antiperovskite Mn3AlN (space group Pm-3m); DFT (PBEsol); energy of formation: -0.5 eV per atom
La2AlRuO6 (space group P4/mmm); DFT (PBEsol) (remark: doubtful: it includes the strain energy of another functional's geometry); energy of formation: -2.9 eV per atom
Hg5ZnS5Se (space group P2); DFT-LDA; energy of formation: -0.4 eV per atom
zirconium monotelluride (space group Fm-3m); DFT (PBEsol); energy of formation: -0.6 eV per atom
BiTaSe4 (space group Cm); DFT (PBE); energy of formation: -0.4 eV per atom
GeSb2Se4 (space group I-4m2); RPBE; energy of formation: -0.1 eV per atom
La3Sn (space group Pm-3m); r2SCAN+D3(BJ); energy of formation: -0.6 eV per atom
Mg2Hg2STe3 (space group Pmm2); PET-OMat-S (machine-learned potential); energy of formation: -0.6 eV per atom
Ta3WSe8 (space group Imm2); DFT (PBE) (remark: doubtful: it includes the strain energy of another functional's geometry); energy of formation: -0.7 eV per atom
Ga5P2As2Sb (space group Cm); DFT-LDA (remark: doubtful: it includes the strain energy of another functional's geometry); energy of formation: -0.3 eV per atom
antiperovskite Co3ZnC; SevenNet-0 (machine-learned potential); energy of formation: -0.1 eV per atom
AgAuRe2O8 (space group I-4); DFT (PBEsol); energy of formation: -1.1 eV per atom
sodium hydride (space group Fm-3m); PBE+D3(BJ); energy of formation: -0.3 eV per atom [observed: formation enthalpy -56.6 kJ/mol (NaCl type, 298 K)]
Co2InSb (space group P21); DFT (PBE); energy of formation: 0.2 eV per atom
SrAl2ZrO6 (space group R32); DFT (PBEsol) (remark: doubtful: it includes the strain energy of another functional's geometry); energy of formation: -3.2 eV per atom
CoCu2Al3 (space group Fmm2); DFT (PBEsol); energy of formation: -0.1 eV per atom
Pb2SeSO6 (space group Pm); DFT (PBE) (remark: doubtful: it includes the strain energy of another functional's geometry); energy of formation: -1.1 eV per atom
Sc2InGaSiO8 (space group Cm); r2SCAN meta-GGA (remark: doubtful: it includes the strain energy of another functional's geometry); energy of formation: -2.7 eV per atom
MnPdGe (space group P-62m); DFT (PBEsol) (remark: doubtful: it includes the strain energy of another functional's geometry); energy of formation: -0.3 eV per atom
AgSbPCl (space group Amm2); r2SCAN+rVV10 (remark: doubtful: it includes the strain energy of another functional's geometry); energy of formation: -0.2 eV per atom
Zr2WC3 (space group I4/mmm); MACE-MPA-0 (machine-learned potential); energy of formation: -0.5 eV per atom
ScBN2 (space group Pmmn); rev-vdW-DF2; energy of formation: -1.0 eV per atom
Li2InPb (space group P63/mmc); r2SCAN meta-GGA; energy of formation: -0.2 eV per atom
B4AlNP4 (space group R3m); r2SCAN meta-GGA; energy of formation: -0.7 eV per atom